Simulation summary

## zinc-blende indium phosphide in F-43m, P-Si pair (P_In–Si_In), charge +2, spin 1/2, about Cs symmetry, nucleus: P with 3 P at 2.24 to 2.25 Å, part of the defect, 2.8 Å from the atom with the most spin
PBEsol on HSE06 geometries results
integrated spin magnetization in the atom's Voronoi volume: 0.193 electrons

## gas-phase reaction SiF3(O2CH) → SiF3 + O2CH
a collision-limit estimate on CCSD(T)//PBE0-D3(BJ) results
remark: not checked against measurements; a large T1 diagnostic; the program warned about an electronic state
log₁₀ of the upper-bound high-pressure-limit rate coefficient in s⁻¹ at 200 °C: -40.0
log₁₀ of the upper-bound high-pressure-limit rate coefficient in s⁻¹ at 300 °C: -29.7
log₁₀ of the upper-bound high-pressure-limit rate coefficient in s⁻¹ at 400 °C: -22.5

## (110) facet of NiF2, reaction Ni* + 2 F* + 2 H2(g) → Ni vacancy + NiH2(g) + 2 HF(g) at a top Ni atom (originally bonded to 5 F), 1.20 nm² cell
HSE06-D3(BJ)//r²SCAN+rVV10 results
remark: r2SCAN+rVV10 missed its lab check on which materials etch; another spin state is close in energy
overall reaction energy, normalized per atom removed: 6.82 eV

## O vacancy with added N near the Al2O3/Al0.25Ga0.75N(0001) interface, 1.1 Å into the amorphous Al2O3 from interface 2, the N face, (000-1), of Al0.25Ga0.75N against Al2O3
HSE06 hybrid DFT results
remark: one site in one model; the defect moves or rebonds away from this site; not checked against measurements
energy required to remove the N atom to a free neutral atom at fixed defect charge +1: 5.42 eV
energy required to remove the N atom to a free neutral atom at fixed defect charge 0: 5.99 eV
energy required to remove the N atom to a free neutral atom at fixed defect charge -1: 7.83 eV
E_bind(N) (isolated-atom reference, exothermic positive, EF at midgap of Al0.25Ga0.75N): 5.99 eV
nitrogen binding energy referenced to the isolated atom in the n-type limit (Fermi energy at the CBM of Al0.25Ga0.75N, positive if favorable): 7.56 eV